harmonic transition-state theory on rev-vdW-DF2 predicts that the reaction SiH2Cl2* → SiHCl2* + H* on Si-terminated CoSi2(111) (remark: this method missed its lab check on barriers; the saddle is mainly another motion than the bond's breaking) has a log10 of the forward rate constant in s⁻¹ at 200 °C of 8.9, a log10 of the forward rate constant in s⁻¹ at 300 °C of 9.4, a log10 of the forward rate constant in s⁻¹ at 400 °C of 9.9, a log₁₀(k_−1/s⁻¹), reverse step, per site with θ = 1 for each reacting adsorbate, T = 300 °C of 1.0 and a log₁₀ of the surface reaction probability per collision from the gas phase at 300 °C of -3.5.

ωB97M-V//ωB97X-D3(BJ) gives gaseous Hf(MeCp)⁺ (cation of: (methylcyclopentadienyl)hafnium) (remark: a ground state's spin is unsure; spin-contaminated) a ground-state 2S + 1 value of 1.

r²SCAN+rVV10 with spin–orbit coupling gives Cu on Mo's site in free-standing monolayer 2H-MoS2 (remark: such values missed their lab check) a (-/2-) level relative to the valence band maximum of 2.16 eV, a (-/2-) level's depth below the conduction band minimum of -0.43 eV and a vacuum-aligned ε(-1/-2) of -3.97 eV.

r²SCAN+rVV10 predicts that the reaction Zr(hfac)2* + F* + Hhfac(g) → Zr(hfac)3* + HF(g) at a top Zr atom (originally bonded to already come out onto the surface, 6.4 Å from its site, and has 6 F) on surface-fluorinated monoclinic ZrO2(-111) (F coverage: 18.0 atoms/nm²) (in a rebuilt form of the surface, 1.33 nm² cell) (remark: not checked against measurements; crowded by its periodic images; the surface has many rebuilt forms, and lower ones may exist; the surface is metastable, as it has a lower form) has a reaction energy of the ligand's uptake of -0.07 eV.

a mean-field microkinetic model on optB88-vdW//rev-vdW-DF2 (worse than guessing on published processes) gives RuAl grown by thermal ALD on Al-terminated RuAl(100) with sequential pulses of Ru3(CO)12 and then Al(CH3CH(CH2)CH3)3 (doses: 10 Pa for 2 s then 100 Pa for 10 s, with 5 s purges) (remark: this model missed its lab check; growth from the precursor alone may be false; the model has no sink for the precursor's carbon, so any that stays limits growth; unlimited, CVD-like growth from an endless supply of gas, off the film's composition, with solid C favoured; the co-reactant alone keeps depositing its own metal) a net growth per cycle (GPC) of Al at 400 °C of 580000 atoms/nm² and a net growth per cycle (GPC) of Ru at 400 °C of 0.20 atoms/nm².

rev-vdW-DF2 gives N_O in free-standing monolayer BiOCl (remark: one charge is never the lowest in HSE06 (negative U); such values missed their lab check) a (2+/+) level relative to the valence band maximum of 0.84 eV, a (2+/+) level's depth below the conduction band minimum of 1.91 eV, a vacuum-aligned ε(+2/+1) of -6.82 eV, a (+/0) level relative to the valence band maximum of 0.44 eV, a (+/0) level's depth below the conduction band minimum of 2.31 eV and a vacuum-aligned ε(+1/0) of -7.22 eV.

harmonic transition-state theory on RPBE//rev-vdW-DF2 gives the reaction TaCp(CO)2* → TaCp(CO)* + CO* on Si-terminated TaSi2(10-12) (remark: the surface itself rearranges; the barrier may be too low, as DFT didn't follow the whole path) a log10 of the forward rate constant in s⁻¹ at 200 °C of 9.5, a log10 of the forward rate constant in s⁻¹ at 300 °C of 10.2, a log10 of the forward rate constant in s⁻¹ at 400 °C of 10.7 and a log₁₀(k_−1/s⁻¹), reverse step, per site with θ = 1 for each reacting adsorbate, T = 300 °C of 7.1.

r²SCAN + transition-state theory with r²SCAN vibrations predicts that interstitial Al in TiAl2 [No. 65] (with the a axis shorter than b) (remark: this method missed its lab check on diffusion in compounds) has a lg D of the migrating defect in the [010] direction (b axis), D in cm² s⁻¹, 300 °C of -17.7.